Simulation summary

compound  space group  system  theory  remark  result
TiWAs4  C2/m  -  r²SCAN  -  formation energy -0.43 eV per atom
BiPtRh2Mg2(001)  P4/nmm, No. 129  -  r²SCAN  on (001), S next to Bi, H to Mg and Rh  energy of H2S's fragments side by side in r2SCAN -0.32 eV
Sc12Ba3CsGe4N9  P4/nmm, No. 129  -  r²SCAN  -  formation energy -1.55 eV per atom
SnInZnN3  C222, No. 21  -  r2SCAN+rVV10  -  calculated band gap 0.16 eV
Mg14SnSe16  I4/mmm  -  r2SCAN+rVV10  -  shear modulus 43 GPa; Young's modulus 104 GPa
lanthanum hexaboride  Pm-3m, No. 221  H in an interstitial position  r²SCAN  -  binding energy of one added H atom -1.51 eV; volume that one added H atom takes up 3.1 Å³; change of the cell's net moment with one H atom added 0.00 μB
In15Y15CaSiO48  P1, No. 1  -  r²SCAN  -  formation energy -2.82 eV per atom
ZnLi2Se2  Pmm2, No. 25  -  r2SCAN+rVV10  -  formation energy -1.15 eV per atom
Ga2Ge2O7  P21/c, No. 14  -  r²SCAN  -  density 5.54 g/cm³; energy above competing phases 48 meV/atom; cohesive energy 4.92 eV/atom
W2TiO6(11-1)  P21/c, No. 14  -  r²SCAN  -  surface energy 1.29 J/m²
Fe2Ba3O5Br2  I213, No. 199  -  r2SCAN+U+rVV10  -  largest atomic moment 3.65 μB; magnetisation 0.00 T; lead of parallel spins over the best other order -233 meV per magnetic atom
arsenolite (As4O6)  Fd-3m  F on O's site  the study of a defect in HSE06 (with r2SCAN+rVV10's lattice and size correction)  -  dopant donor level below the conduction-band bottom, by HSE06 2.31 eV; defect's acceptor level by HSE06, above the valence-band top 3.12 eV; defect's deepest level by HSE06, from the nearer band edge 2.31 eV
bismuth antimonate  P-1, No. 2  -  r²SCAN  -  density 8.15 g/cm³; energy above competing phases 33 meV/atom; cohesive energy 4.18 eV/atom
PtTe  P63/mmc  -  r²SCAN  -  magnetic moment 0.00 μB per atom
rhodonite (MnSiO3)  P-1  -  r2SCAN+U (on a learned potential's structures, which DFT didn't relax again where its forces were small, with any size correction from that potential's own relaxations)  -  migration barrier for interstitial Cu along the easiest path 1.03 eV
Sr9Tl10O14  C2/m, No. 12  -  r²SCAN  -  shear modulus 18 GPa; Young's modulus 46 GPa